Simulation summary

Ta2Ga (space group I4/mmm, No. 139) / LAK / electronic DOS in a window of about ±0.2 eV centered on the Fermi energy 0.872 states/eV per atom / Fermi-surface average of v_F 3.052 10⁵ m/s